DFT results

| crystal | space group | functional | result |
|---|---|---|---|
| ScTiFeRe3 | R3m | MACE-MPA-0 (machine-learned potential) | modulus of rigidity (Hill average) 84.95 GPa; Hill Young's modulus E_H 227.3 GPa; largest normal-mode wavenumber at the simulation cell's Brillouin-zone center 302.9 cm⁻¹; energy relative to the composition-weighted average of ScTiFe4 and ScTiRe4 in their F-43m forms 11.37 meV per atom; ν_H 0.338; longitudinal sound velocity v_l (polycrystalline) 5.357 km s⁻¹ |
| TaNb2Al | P4/mmm | PET-OMAD-S (machine-learned potential) | modulus of rigidity (Hill average) 51.71 GPa; Hill Young's modulus E_H 139.0 GPa; single-crystal elastic constant C11 191.8 GPa; single-crystal elastic constant C12 150.4 GPa; single-crystal elastic constant C13 107.7 GPa; single-crystal elastic constant C33 223.5 GPa |
| WTeCl4 | P-1 | PET-OMAD-S+D3(BJ) (machine-learned potential) | modulus of rigidity (Hill average) 11.00 GPa; Hill Young's modulus E_H 27.77 GPa; ν_H 0.263 |
| InGa3Sb4 | Pmm2 | PBEsol | modulus of rigidity (Hill average) 26.11 GPa; Hill Young's modulus E_H 66.42 GPa; ν_H 0.272; estimated Vickers hardness (empirical correlation) 3.943 GPa; longitudinal sound velocity v_l (polycrystalline) 3.855 km s⁻¹; S-wave velocity of the polycrystalline material 2.158 km s⁻¹ |
| HfSn2C3 | P3m1 | MACE-MPA-0 (machine-learned potential) | modulus of rigidity (Hill average) 43.94 GPa; Hill Young's modulus E_H 118.1 GPa; single-crystal elastic constant C11 213.2 GPa; single-crystal elastic constant C12 99.78 GPa; single-crystal elastic constant C13 74.64 GPa; single-crystal elastic constant C33 209.8 GPa |
| LaTa2Ir2 | I4/mmm | PET-MAD-S 1.6 (machine-learned potential) | modulus of rigidity (Hill average) 39.86 GPa; Hill Young's modulus E_H 105.3 GPa; single-crystal elastic constant C11 167.9 GPa; single-crystal elastic constant C12 81.42 GPa; single-crystal elastic constant C13 62.79 GPa; single-crystal elastic constant C33 143.1 GPa |
| YLi5F8 | I-4m2 | SevenNet-l3i5 (machine-learned potential) | modulus of rigidity (Hill average) 30.15 GPa; Hill Young's modulus E_H 78.73 GPa; single-crystal elastic constant C11 118.0 GPa; single-crystal elastic constant C12 36.53 GPa; single-crystal elastic constant C13 41.71 GPa; single-crystal elastic constant C33 133.0 GPa |
| Hg4ZnSe5 | R3m | PBEsol | modulus of rigidity (Hill average) 15.55 GPa; Hill Young's modulus E_H 42.49 GPa; single-crystal elastic constant C11 76.30 GPa; single-crystal elastic constant C12 40.91 GPa; single-crystal elastic constant C13 38.56 GPa; single-crystal elastic constant C33 89.12 GPa |
| Mg2HfGe3O10 | Cm | MACE-MPA-0 (machine-learned potential) | modulus of rigidity (Hill average) 67.64 GPa; Hill Young's modulus E_H 175.7 GPa; largest normal-mode wavenumber at the simulation cell's Brillouin-zone center 774.0 cm⁻¹; energy relative to the composition-weighted average of MgGe2O5 and MgHf2O5 in their Cmcm forms 31.93 meV per atom; ν_H 0.299; longitudinal sound velocity v_l (polycrystalline) 6.627 km s⁻¹ |
| AgCuAl2Te4 | I-42m | PET-OMAD-S (machine-learned potential) | modulus of rigidity (Hill average) 18.03 GPa; Hill Young's modulus E_H 48.50 GPa; single-crystal elastic constant C11 67.10 GPa; single-crystal elastic constant C12 46.11 GPa; single-crystal elastic constant C13 43.61 GPa; single-crystal elastic constant C33 68.71 GPa |
| AuIrO2 | P63/mmc | LDA | modulus of rigidity (Hill average) 41.51 GPa; Hill Young's modulus E_H 117.2 GPa; single-crystal elastic constant C11 294.8 GPa; single-crystal elastic constant C12 161.9 GPa; single-crystal elastic constant C13 187.9 GPa |
| Pb3HgSe4 | P4/mmm | GFN1-xTB (tight binding) | modulus of rigidity (Hill average) 43.15 GPa; Hill Young's modulus E_H 111.2 GPa; single-crystal elastic constant C11 145.8 GPa; single-crystal elastic constant C12 109.2 GPa; single-crystal elastic constant C13 10.47 GPa; single-crystal elastic constant C33 235.0 GPa |